{"compound": "monoclinic Al2GaCu3Se6", "space_group": "C2, No. 5", "method": "DFT (r2SCAN)", "remark": "signs depend on the cell's orientation", "electro-optic coefficient r61 [pm/V]": 1.83, "electro-optic coefficient r43 [pm/V]": -1.73, "electro-optic coefficient r12 [pm/V]": 1.72, "electro-optic coefficient r32 [pm/V]": -1.59, "electro-optic coefficient r52 [pm/V]": 0.18, "electro-optic coefficient r63 [pm/V]": 0.17}
{"compound": "Mg2CdZnO4", "space_group": "I-42m", "method": "DFT (r2SCAN)", "u_rms of O along c at 298 K [Å]": 0.091, "square root of the mean-square displacement (MSD) of O along an axis normal to c at 298 K [Å]": 0.086}